Computed values

## Zn$_{3}$Al$_{2}$O$_{6}$ (zinc aluminum oxide) (Cm, No. 8)
SevenNet-l3i5 (machine-learned potential) results
cell volume per atom: 10.9 Å³ per atom